First-principles data

[DFT (LDA)] polar Pca2₁ Hf0.5Zr0.5O2 containing Mg on 3.12% of cation sites together with compensating O-site vacancies on 1.56% of O sites, (001) epitaxial film, biaxial strain of +3%, alloy modelled by one Zr16Hf15MgO63 SQS, spatially uniform switching where the spacer layers turn polar and the polar layers turn into spacers (remark: not checked against measurements): energy difference between the reversed and initial states at fixed dopant positions = 10.2 meV per formula unit, Ps along c (ΔP/2) = 43.0 μC cm⁻²
[r²SCAN+rVV10] polar Pca2₁ HfO2 containing Sr on 3.12% of cation sites together with compensating O-site vacancies on 1.56% of O sites, (001) epitaxial film, biaxial strain of +2%, alloy modelled by one Hf31SrO63 SQS, spatially uniform switching where the spacer layers turn polar and the polar layers turn into spacers (remark: not checked against measurements): energy difference between the reversed and initial states at fixed dopant positions = 13.4 meV per formula unit, Ps along c (ΔP/2) = 42.2 μC cm⁻²
[DFT (r2SCAN)] polar Pca2₁ Hf0.5Zr0.5O2 containing Pr on 6.25% of cation sites together with compensating O-site vacancies on 1.56% of O sites, zero stress, single Hf15Zr15Pr2O63 SQS cell, homogeneous polarization switching with polar and spacer layers interchanged (remark: not checked against measurements): energy difference between the reversed and initial states at fixed dopant positions = 23.4 meV per formula unit, Ps along c (ΔP/2) = 44.9 μC cm⁻²
[DFT-PBEsol] Sc/W co-substituted Pca2₁ Hf0.5Zr0.5O2 (Sc on 6.25% of cation sites, W on 3.12% of cation sites), zero stress, single Zr15Hf14Sc2WO64 SQS cell, homogeneous polarization switching with polar and spacer layers interchanged (remark: not checked against measurements): energy difference between the reversed and initial states at fixed dopant positions = 1.4 meV per formula unit, Ps along c (ΔP/2) = 54.0 μC cm⁻²
[DFT (LDA)] Pca2_1 ZrO2:La with 6.25% La on the cation sublattice and 1.56% compensating plus 3.12% uncompensated V_O on the O sublattice, zero stress, single Zr30La2O61 SQS cell, homogeneous polarization switching with polar and spacer layers interchanged (remark: not checked against measurements; an electronic state is unsure): energy difference between the reversed and initial states at fixed dopant positions = 28.3 meV per formula unit